crystal	space group	theory	calculated bandgap energy [eV]	expt.
magnesium oxide	Fm$\bar{3}$m	r2SCAN	5.69	band gap = 7.77 eV